[LDA] MoReSn₂S₈ [#25], antimony on the tin site (site 2 of 2), sublattice concentration 1/4: DOS near EF (about ±0.4 eV) = 0.360 states/eV per atom
[LDA] Ge₂SbGaTe₅ [#156]: DOS near EF (about ±0.4 eV) = 0.342 states/eV per atom